DFT results

amorphous Ga-Zn-O with Ga:Zn = 2:1, Zn atom (bonded to 4 O; 2.41 Å from the defect) at interstitial H (charge -1; as a hydroxyl; nearest metals Ga at 2.4 Å, Zn at 2.4 Å, Ga at 2.7 Å, Ga at 2.9 Å and Ga at 2.9 Å)
functional: HSE06 on r2SCAN geometries
remark: such values missed their lab check; a learned potential made the glass; metals trap two of the electrons, and in HSE06 such forms are almost never as stable as charge +1; includes a lasting rearrangement of the glass
C_Q(⁶⁷Zn): 18.1 MHz

a-InGaZnO$_4$, Zn atom (bonded to 4 O at 1.93 to 2.18 Å), no defects, quench #1
functional: LAK on r2SCAN geometries
remark: such values missed their lab check; a learned potential made the glass
C_Q(⁶⁷Zn): 23.8 MHz

amorphous In-Zn oxide (In:Zn = 1:3), Zn atom (bonded to 4 O at 1.98 to 2.13 Å), defect-free, quenched sample 4
functional: r2SCAN
remark: such values missed their lab check; a learned potential made the glass
C_Q(⁶⁷Zn): -18.1 MHz
EFG tensor asymmetry: 0.66

amorphous indium gallium zinc oxide with an atomic ratio of In:Ga:Zn = 1:3:6, Zn atom (bonded to 5 O; 3.34 Å from the defect) at interstitial H (charge -1; as H on metal; nearest metals Zn at 1.6 Å, Zn at 1.7 Å, Ga at 2.3 Å, Zn at 2.8 Å and In at 3.1 Å)
functional: LAK on r2SCAN geometries
remark: such values missed their lab check; a learned potential made the glass; usually not the lowest form at this charge
C_Q(⁶⁷Zn): -13.1 MHz

amorphous indium gallium zinc oxide with an atomic ratio of In:Ga:Zn = 1:1:4, Zn atom (bonded to 4 O at 1.91 to 2.07 Å), no defects, quench #3
functional: LAK on r2SCAN geometries
remark: such values missed their lab check; a learned potential made the glass
C_Q(⁶⁷Zn): -19.4 MHz

amorphous indium gallium zinc oxide with an atomic ratio of In:Ga:Zn = 5:1:6, Zn atom (bonded to 4 O; 3.81 Å from the defect) at an O vacancy holding one H (charge +1; as H on metal; the missing O was bonded to 2 In and 2 Zn; nearest metals Zn at 2.0 Å, In at 2.3 Å, Zn at 2.4 Å, In at 2.5 Å and Zn at 2.9 Å)
functional: HSE06 on r2SCAN geometries
remark: such values missed their lab check; a learned potential made the glass
C_Q(⁶⁷Zn): 17.6 MHz

amorphous In-Zn-O with In:Zn = 1:5, Zn atom (bonded to 3 O; to 4 O without the defect; 3.56 Å from the defect) at an O vacancy holding one H (charge -1; as H on metal; the missing O was bonded to 4 Zn; nearest metals Zn at 1.8 Å, Zn at 1.9 Å, Zn at 2.1 Å, Zn at 2.7 Å and Zn at 3.1 Å)
functional: r2SCAN
remark: such values missed their lab check; a learned potential made the glass; it may ionize in a larger cell; metals trap two of the electrons, and in HSE06 such forms are almost never as stable as charge +1
C_Q(⁶⁷Zn): 43.5 MHz
EFG tensor asymmetry: 0.13

amorphous indium gallium zinc oxide with an atomic ratio of In:Ga:Zn = 2:1:2, Zn atom (bonded to 4 O at 1.91 to 2.06 Å), no defects, quench #3
functional: r2SCAN with semicore states
remark: such values missed their lab check; a learned potential made the glass
C_Q(⁶⁷Zn): 19.8 MHz

amorphous In-Ga-Zn oxide (In:Ga:Zn = 2:1:1), Zn atom (bonded to 4 O; 2.56 Å from the defect) at interstitial H (charge -1; as a hydroxyl; nearest metals Ga at 2.3 Å, Ga at 2.4 Å, Zn at 2.6 Å, Zn at 2.6 Å and Zn at 2.6 Å)
functional: LAK on r2SCAN geometries
remark: such values missed their lab check; a learned potential made the glass; it may ionize in a larger cell; metals trap two of the electrons, and in HSE06 such forms are almost never as stable as charge +1; the sign means little, as η is near 1
C_Q(⁶⁷Zn): 17.6 MHz

amorphous indium gallium zinc oxide with an atomic ratio of In:Ga:Zn = 4:2:3, Zn atom (bonded to 4 O at 1.92 to 2.03 Å), no defects, quench #2
functional: HSE06 on r2SCAN geometries
remark: such values missed their lab check; a learned potential made the glass
C_Q(⁶⁷Zn): 17.6 MHz

amorphous Ga-Zn-O with Ga:Zn = 1:1, Zn atom (bonded to 4 O at 1.94 to 2.03 Å), no defects, quench #1
functional: r2SCAN
remark: such values missed their lab check; a learned potential made the glass; the sign means little, as η is near 1
C_Q(⁶⁷Zn): -17.2 MHz
EFG tensor asymmetry: 0.90

amorphous indium gallium zinc oxide with an atomic ratio of In:Ga:Zn = 1:1:2, Zn atom (bonded to 4 O; 3.62 Å from the defect) at an O vacancy holding one H (charge +1; as H on metal; the missing O was bonded to 2 In and 2 Zn; nearest metals Zn at 1.8 Å, In at 2.1 Å, In at 2.3 Å, Zn at 2.5 Å and In at 3.1 Å)
functional: HSE06 on r2SCAN geometries
remark: such values missed their lab check; a learned potential made the glass
C_Q(⁶⁷Zn): 25.4 MHz